[PBEsol on HSE06 geometries] w-aluminum nitride, Hf-Zn pair (HfAl–ZnAl), charge +1, spin 1/2, about Cs symmetry, nucleus: N with 4 Al at 1.89 to 1.90 Å, 2.92 Å from the atom with the most spin: ¹⁴N isotropic hyperfine coupling constant = 1.72 MHz, ¹⁴N dipolar HFCC A_dip (A∥ = A_iso + 2A_dip) = 2.87 MHz, C_Q(¹⁴N) = 0.36 MHz, spin density integrated over the atom's Voronoi cell = 0.055 electrons
[DD-PBE0 on HSE06 geometries] boron nitride (BN) (space group F-43m), Mg-vacancy pair (MgB–VN), charge -1, spin 1/2, about Cs symmetry, nucleus: N with 4 B at 1.54 to 1.58 Å, 1.54 Å from the atom with the most spin, mean of 2 alike: ¹⁴N isotropic hyperfine coupling constant = 6.44 MHz, ¹⁴N dipolar HFCC A_dip (A∥ = A_iso + 2A_dip) = 1.76 MHz, C_Q(¹⁴N) = 0.19 MHz, spin density integrated over the atom's Voronoi cell = 0.029 electrons